monoclinic AgCd2AlS4 in Cm by HSE -> calculated smallest valence-to-conduction band separation at the same k-point 1.84 eV, theoretical density 4.31 g/cc, decomposition energy (negative if stable) 64 meV per atom